{"formula": "H-adsorbed β-Si3N4(10-10) (1.5 atoms/nm² added to the pristine surface)", "case": "1.32 nm² surface cell", "xc": "r2SCAN+rVV10", "remark": "from a provisional projection", "mean ICOHP of the intact back bonds to N before the modification (surface Si bonded to 1 H of the added atoms) [eV]": -9.75, "mean ICOHP of the intact back bonds to N after the modification (surface Si bonded to 1 H of the added atoms) [eV]": -7.84}
{"formula": "initially bare GaN(10-10), after adsorbing 18.3 H per nm²", "case": "0.99 nm² cell", "xc": "r2SCAN+rVV10", "remark": "a rebuilt layer, which a real surface needn't reach; from a provisional projection", "mean ICOHP of the intact back bonds to N before the modification (surface Ga bonded to 1 H of the added atoms) [eV]": -6.69, "mean ICOHP of the intact back bonds to N after the modification (surface Ga bonded to 1 H of the added atoms) [eV]": -5.32}